Computed values

Calculations on Pca2₁ ZrO$_2$ with 6.25% Ga on cation sites, compensated by vacancies on 1.56% of O sites (epitaxial constraint: polar phase (111), biaxial strain +1%, orientation of lowest energy for this phase, 1 SQS, Zr$_{30}$Ga$_2$O$_{63}$) with HSE06 on r2SCAN+rVV10 geometries (remark: not checked against measurements) yield a highest filled level relative to the polar Pca21 film's (aligned at the anions) of 0.00 eV and a lowest empty level relative to the polar Pca21 film's (aligned at the anions) of 0.00 eV.

With rev-vdW-DF2, we obtain for IrCl(CO)$_3$(ads) → Ir(CO)$_3$(ads) + Cl(ads) on Ir(111) at a NH precoverage of 5.8 nm⁻² (surface cell area 1.03 nm²) (remark: the saddle has no imaginary mode on a rigid slab) a Ir-Cl distance in the transition state (breaking bond) of 4.13 Å, a net Bader charge on the adsorbate in the transition state of -0.71 e and a zero-point correction to the forward barrier of -0.02 eV.

With DFT-PBEsol, we obtain for the band of the Ga-O stretch of O bonded to Ga and Ti (mixed with the Ti-O stretch of OH bonded to Ga and Ti; Ti-Cl stretch of Cl bonded to Ti; one mode per cell) at the reacting site after the step O-H* + TiCl4 → O-TiCl3* + HCl on amorphous InGaZnO4 with 6.9 OH per nm² (1.2 nm² cell) (remark: such values missed their lab check in r2SCAN+rVV10; one small patch, and a learned potential made the glass; the product may have lower forms) a harmonic wavenumber of 457 cm-1.

Calculations on Zn$_\text{Ga}$-Hf$_\text{Ga}$ in β-Ga$_2$O$_3$ (space group C2/m) (most stable configuration of each charge state) with DFT-HSE06 (remark: the supercell may bias an open shell's anisotropy; not checked against measurements) yield a slope of the formation energy with tensile biaxial strain in the (001) plane (charge +1, Fermi level at the valence band top) of -241 meV/% and a slope of the formation energy with tensile strain under uniaxial stress along [100] (charge +1, Fermi level at the valence band top) of -77 meV/%.

With rev-vdW-DF2, we obtain for the band of the bend of OH bonded to two Hf (mixed with the Hf-O stretch of OH bonded to two Hf; the 4th highest in wavenumber of 4 such; one mode per cell) at the reacting site after the step O-H* + HfCl4 → O-HfCl3* + HCl on amorphous HfO2 with 6.7 OH per nm² (1.2 nm² cell) (remark: not checked against measurements; one small patch, and a learned potential made the glass; the product may have lower forms) an infrared intensity (per cell, field normal to the surface) of 17 km/mol.

With r2SCAN+rVV10//rev-vdW-DF2, we obtain for the surface reaction Si(CH$_3$)$_3$(OC(CH$_3$)(CHC(CH$_3$)(O)))(ads) → acac(ads) + Si(CH$_3$)$_3$(ads) on Ni(111) (acac: acetylacetonate) (remark: the same calculation in rev-vdW-DF2 missed its lab check) an activation barrier from the adsorbed reactant of 1.16 eV and an energy of the transition state relative to the gas-phase reactant of -1.33 eV.

Calculations on an O atom (bonded to 1 In, 1 Ga and 2 Zn at 1.87 to 2.16 Å) in amorphous In-Ga-Zn oxide (In:Ga:Zn = 3:2:1) (defect-free, quenched sample 4) with r2SCAN with semicore states (remark: such values missed their lab check; a learned potential made the glass) yield a quadrupole coupling C_Q of ¹⁷O of 2.61 MHz.

With ωB97M-V//ωB97X-D3(BJ), we obtain for the reactant complex of the gas-phase protolysis NiH(tmeda)Cl + H2 → NiH2(tmeda) + HCl (triplet; tmeda: tetramethylethylenediamine) (remark: not checked against measurements; a ground state's spin is unsure) an enthalpy at 298 K relative to the separated reactants of -1.2 kJ/mol.

With optB86b-vdW on r2SCAN geometries, we obtain for potassium diffusion via vacancies in PtAl$_2$ (space group Fm$\bar{3}$m) (substitutional on the Al site, paired with an Al vacancy, chemical potentials limited by the elemental phases or spontaneous vacancy formation, competing compounds neglected) (remark: the same calculation in r2SCAN missed its lab check; diffusion in real samples may be far faster) an activation energy of diffusion with equilibrium vacancies (Pt-rich) of 1.23 eV and an activation energy of diffusion with equilibrium vacancies (Al-rich) of 2.56 eV.

With DFT-r2SCAN, we obtain for an Rh atom inserted into amorphous GeO$_2$ (charge q = 0, average of all cells) (remark: a learned potential made the glass) a Bader charge of Rh (at the transition state of migration) of 0.36 e, a net spin moment (at the transition state of migration) of 1 μB, a distance from Rh to its nearest atom (at the transition state of migration) of 2.17 Å and a strain energy of the glass (at the transition state of migration) of 1.52 eV.

Calculations on a Ga vacancy with added 2 H near the interface of Al$_2$O$_3$ on GaN(0001) (3.4 Å from the Al$_2$O$_3$/Ga-face GaN(0001) interface (interface 1), on the GaN side) with DFT-r2SCAN (remark: one site in one model; includes a wider rearrangement of the stack; the same calculation in HSE06 missed its lab check) yield a transition level above valence band of GaN (+3/+2) of 0.43 eV and a transition level above valence band of GaN (+2/-1) of 0.61 eV.

Calculations on an ordered monolayer of the sulfonic acid C8H18O3S (R-SO3H → RSO3* + H*, R = octyl, H* on a surface anion) on bare tetragonal SrTiO3(001), SrO-ended (4.95 × 10¹⁴ molecules/cm², 3 per cell) with rev-vdW-DF2 (remark: this kind of calculation missed its lab check) yield a monolayer thickness (from the uncoated surface's top atom to the molecules', not counting H) of 12.0 Å.

With DFT-r2SCAN, we obtain for an O atom (bonded to 3 In and 1 Zn; to 4 In and 1 Zn without the defect; 2.87 Å from the defect) at an O vacancy holding one H (charge -1; as H on metal; the missing O was bonded to 4 In; nearest metals In at 1.6 Å, In at 2.0 Å, In at 2.3 Å, In at 2.7 Å and In at 3.8 Å) in amorphous In-Ga-Zn oxide (In:Ga:Zn = 4:1:1) (remark: such values missed their lab check; a learned potential made the glass; it may ionize in a larger cell; metals trap two of the electrons, and in HSE06 such forms are almost never as stable as charge +1) a quadrupole coupling C_Q of ¹⁷O of 0.57 MHz and a field-gradient asymmetry η of 0.14.

With r2SCAN+rVV10, we obtain for the reaction La-O + HCl → La-Cl + H-O of one molecule with one La-O bond in La$_2$Hf$_2$O$_7$ glass (one representative bond (d = 2.55 Å), attacked La with 8 O neighbours, leaving O with 2 Hf and 2 La neighbours at 95°, 99°, 129° to the bond, no molecule present) (remark: a learned potential made the glass) a Bader charge of the attacked La of 2.14 e and a Bader charge of the leaving O of -1.35 e.

With TASK on r2SCAN geometries, we obtain for Zn2SnO4 (P4122) with Sb on 12.5% of the Zn sites (3.1×10²¹ cm⁻³) (periodic array of neutral dopants, site beside 4 O, at the undoped r2SCAN lattice, site symmetry 2, no spin-orbit coupling) (remark: not checked against measurements) a Fermi level above the conduction band edge (undoped host with as many electrons in jellium) of 1.843 eV.

With PBEsol on HSE06 geometries, we obtain for the Zn$_\text{Ge}$ defect in rutile GeO$_2$ (space group P4$_2$/mnm) (charge +1, spin 3/2, about C2h symmetry, nucleus: Ge with 6 O at 1.82 to 1.93 Å, 1.93 Å from the atom with the most spin, mean of 2 alike) (remark: another electronic state than HSE06's; not a gapped ground state in this method; the isotropic part lacks core polarization) an isotropic ⁷³Ge hyperfine coupling a of 4.18 MHz and an axial ⁷³Ge hyperfine coupling b (A∥ = a + 2b) of -0.05 MHz.

Calculations on In-site-doped In$_2$O$_3$ (Ia-3) with [Mo]/([Mo] + [In]) = 1.56% (4.8×10²⁰ cm⁻³) (charge-neutral periodic doping, site bonded to 6 oxygen atoms, cell fixed to the undoped r2SCAN lattice, dopant site symmetry -3, no spin-orbit interaction) with DFT-r2SCAN (remark: not checked against measurements; another form is close in energy, and other methods may prefer it; dopant states pin the Fermi level, so the carrier count is an estimate) yield a mean energy of the majority-spin Mo d level in the conduction band (above the valence band edge) of 2.08 eV, a bottom of the majority-spin Mo d level in the conduction band (above the valence band edge) of 1.90 eV, a top of the majority-spin Mo d level in the conduction band (above the valence band edge) of 2.17 eV, a filling of the majority-spin Mo d level in the conduction band of 87 % and a share on Mo of the majority-spin Mo d level in the conduction band of 75 %.

With r2SCAN+rVV10, we obtain for the reaction H2O(g) → OH* + H* (dissociative adsorption) at two neighbouring top atoms (bare C and bare C) on diamond (111) (H-terminated apart from the reacting site) (0.88 nm² surface cell) a length of the new O-C bond in the product of 1.44 Å and a length of the new H-C bond in the product of 1.10 Å.

Calculations on the etch reaction PbF2(s) + 2 CH3OH(g) → Pb(OCH3)2(g) + 2 HF(g) of PbF$_2$ bulk (space group Fm-3m) with r2SCAN+rVV10 yield an overall reaction energy per atom removed of 3.57 eV.

Calculations on Si$_\text{Ga}$-N$_\text{As}$ in zinc-blende GaAs (space group F$\bar{4}$3m) (charge 0, spin 1/2, about Cs symmetry, nucleus: Ga with 4 As at 2.45 to 2.48 Å, 7.59 Å from the atom with the most spin, mean of 2 alike) with r2SCAN on HSE06 geometries (remark: this charge is never the stable one; probably depends on the cell's size; rough, as it's sensitive to the k-mesh; the isotropic part lacks core polarization; in a test radical the isotropic part was over 25% off the all-electron value) yield an isotropic ⁶⁹Ga hyperfine coupling a of 150 MHz and an axial ⁶⁹Ga hyperfine coupling b (A∥ = a + 2b) of 2.89 MHz.

Calculations on a loss peak (mostly the antisymmetric deformation of CH3 bonded to Si) in the infrared difference spectrum (after less before, reacting groups only, field normal to the surface, 20 cm-1 line width) of the step O-SiMe3* + HfCl4 → O-HfCl3* + SiMe3Cl (earlier: SiMe3(NMe2) binds at O-H and loses NMe2 as HNMe2) on hydroxylated (101) face of α-cristobalite SiO$_2$ with 4.9 OH nm⁻² present as single silanols (cell area 1.6 nm²) with r2SCAN+rVV10 (remark: not checked against measurements; the product may have lower forms) yield an infrared intensity lost (per cell, as that of one line of the same height) of 7.2 km/mol.

Calculations on F at the Σ27(115)[1$\bar{1}$0] STGB in fcc Cu (ground-state solute position, one solute per 1.00 nm² of boundary) with DFT-r2SCAN yield a shortest F-Cu distance from the solute of 2.15 Å, a Bader charge of the F solute of -0.75 e and a Voronoi volume of the F solute of 11.7 Å³.

Calculations on O$_3$* → O$_2$* + O* on Ru(10$\bar{1}$5) with 2.2 trimethylenemethane units per nm² preadsorbed (1.35 nm² cell, tmm: trimethylenemethane) with harmonic transition-state theory on optB88-vdW//rev-vdW-DF2 (remark: the same calculation in rev-vdW-DF2 missed its lab check on clean surfaces' barriers; the layer has a lower arrangement that the search missed; the layer rearranges into a higher form than its reference, and a lower one may exist; the search may have missed a lower arrangement of the layer; the barrier may be far too high, as the top wasn't joined to the reactant; any barrier to entering the layer is left out; no saddle, as the path falls straight to the products; further bonds break past the saddle) yield a log10 of the reaction probability per collision from the gas (300 °C, if the layer doesn't block it) of 0.0.

Calculations on an O atom (bonded to 3 In and 1 Zn at 2.05 to 2.27 Å) in a-In-Zn-O (cation ratio In:Zn = 2:1) (melt-quench model no. 4, without defects) with r2SCAN with semicore states (remark: such values missed their lab check; a learned potential made the glass) yield a quadrupole coupling C_Q of ¹⁷O of 3.64 MHz.

Calculations on an O vacancy near the interface of Al2O3 on As-terminated In0.5Ga0.5As(001) (1.3 Å into the amorphous Al2O3 from interface 2, the lower As-terminated (001) face of In0.5Ga0.5As against Al2O3, at a site bonded to 3 Al, Fermi level at the VBM of In0.5Ga0.5As, against O2 molecules) with DFT-r2SCAN (remark: one site in one model; includes a wider rearrangement of the stack; not converged with the cell's size; a lower structure may be missing; not checked against measurements) yield a formation energy (charge +2) of 5.38 eV.

Calculations on perovskite BaZrO3 with 2 Hf for Zr in 8 formula units (one quasi-random cell, stress-free, space group Cmcm, pseudocubic axes a ≤ b ≤ c) with PBEsol on r2SCAN+rVV10 geometries (remark: not checked against measurements; its symmetry isn't settled) yield a mean Born effective charge of Ba along a of 2.75 e, a mean Born effective charge of Ba along b of 2.75 e, a mean Born effective charge of Ba along c of 2.75 e, a mean Born effective charge of Hf along a of 6.01 e, a mean Born effective charge of Hf along b of 6.01 e and a mean Born effective charge of Hf along c of 5.82 e.

Calculations on the reaction [VO$_2$(C$_4$H$_6$O$_6$)(H$_2$O)$_3$]⁺ ⇌ [VO(C$_4$H$_4$O$_6$)(OH)(H$_2$O)$_2$] + H$_2$O + H⁺ in aqueous solution (ligand, in any protonation state: L-tartrate) with PBE0-D3(BJ)/SMD//B3LYP-D4 with 12 explicit outer waters (remark: the same calculation in ωB97M-V/SMD missed its lab check; the method's mean absolute error on like measurements is 2.2 log units) yield a pKa at 25 °C of -6.9.

Calculations on the Tc$_\text{Mg}$ defect in MgO (space group Fm$\bar{3}$m) (charge +1, spin 1, about D4h symmetry, nucleus: O with 1 Tc at 2.05 Å and 5 Mg at 2.14 to 2.19 Å, 2.05 Å from the atom with the most spin, mean of 2 alike) with DFT-HSE06 yield a principal ¹⁷O hyperfine value (smallest in size) of -6.23 MHz, a principal ¹⁷O hyperfine value (middle in size) of -6.23 MHz, a principal ¹⁷O hyperfine value (largest in size) of 6.41 MHz and a core-polarization part of the isotropic ¹⁷O hyperfine coupling of 5.17 MHz.

With ωB97M-V//ωB97X-D3(BJ), we obtain for the gas-phase protolysis Ti(N(CH3)2)4 + CH3CH(CH3)OH → Ti(CH3CH(CH3)O)(N(CH3)2)3 + HN(CH3)2 (remark: this method missed its lab check on transition metals' reaction enthalpies) a reaction enthalpy at 298 K of -67.0 kJ/mol, a Gibbs energy of reaction at 100 °C and 1 bar of -67.3 kJ/mol, a Gibbs energy of reaction at 200 °C and 1 bar of -66.9 kJ/mol, a Gibbs energy of reaction at 300 °C and 1 bar of -66.4 kJ/mol and a Gibbs energy of reaction at 400 °C and 1 bar of -65.7 kJ/mol.

Calculations on a freestanding rutile-type TiO$_2$ (P42/mnm) nanosheet with (110) faces and a thickness of 6 cation layers ((2×1) surface supercell, unpassivated, 1 Ta_Ti + 1 N_O per 38 Å², dopants in the subsurface (second) cation layer) with r2SCAN+rVV10 (remark: not checked against measurements; the k-mesh can miss a band edge) yield an ionisation energy (face near the dopants) of 7.55 eV, an ionisation energy (far face) of 7.44 eV, an electron affinity (face near the dopants) of 5.39 eV, an electron affinity (far face) of 5.28 eV and a theoretical band gap (counting any surface states) of 2.17 eV.

With r2SCAN+rVV10, we obtain for the band of the skeletal bend at C bonded to three C and Ru (2 modes per cell) at the reacting site after the step Ru(dmbd)(CO)3 → Ru(dmbd)(CO)2* + CO (dmbd = 2,3-dimethylbutadiene) on β-Si$_3$N$_4$(0001) with surface densities of 6.0 nm⁻² for NH$_2$ and 6.0 nm⁻² for NH (cell area 1.5 nm²) (remark: not checked against measurements; the product may have lower forms) an infrared intensity (per cell, field normal to the surface) of 0.5 km/mol.

Calculations on near-interfacial Si_i defect in a SiO$_2$/Si$_3$N$_4$ stack (1.8 Å into the amorphous SiO2 from interface 1, bonded to 1 N + 2 O + 1 Si at charge +2, bonded to 2 O + 2 Si at charge 0) with DFT-HSE06 (remark: one site in one model; a metastable level; includes a wider rearrangement of the stack; the defect moves or rebonds away from this site; this method missed its lab check; includes rebonding) yield a vertical level above valence band of amorphous Si3N4 (charge +1 to 0) of 3.05 eV, a relaxation energy after the vertical transition (charge +1 to 0) of 1.71 eV and a mass-weighted displacement ΔQ between the charge states (+1/0) of 16.3 amu^½ Å.